Calculated properties

1. an O vacancy with added NH near the interface of amorphous Al2O3 on amorphous InGa3Zn2O8, 0.3 Å into the amorphous InGa3Zn2O8 from interface 1: DFT-r2SCAN (remark: one site in one model; includes a wider rearrangement of the stack; a lower structure may be missing; not checked against measurements) ΔE_pass vs. gas-phase N2 and H2 molecules, negative if exothermic, E_F at the mid-gap of a-InGa3Zn2O8 0.67 eV, passivation energy, NH3 in and H2 out, exothermic < 0, Fermi level at amorphous InGa3Zn2O8 mid-gap 1.66 eV